According to r2SCAN meta-GGA, Au2CaMo4 [R-3m, no. 166] has a net magnetic moment of 0.00 μB per atom.
At the r2SCAN meta-GGA level, FeRh2Ti [Fm-3m, no. 225] shows a formation energy of -0.53 eV per atom.
According to r²SCANh, SrGa2O3Se [P-31c] has a calculated least direct gap of 4.05 eV, a calculated band gap with spin-orbit coupling of 3.71 eV, a density of 4.95 g/cm³ and an energy above competing phases of 38 meV/atom.
At the r2SCAN meta-GGA level, AgAlCrTaVW [P3m1, no. 156] shows a net magnetic moment of 0.00 μB per atom.